KNaCdSnS4 in I-4, tetragonal, [100]–[001] shear strain: +2.25% by LAK => hole effective mass (harmonic mean over directions) 0.997 m₀
BaZrPbO5 in C2/c, monoclinic, (100) biaxial strain, ε_∥ = +1%, ε_⊥ = 0 by r²SCAN (remark: doubtful) => hole effective mass (harmonic mean over directions) 1.183 m₀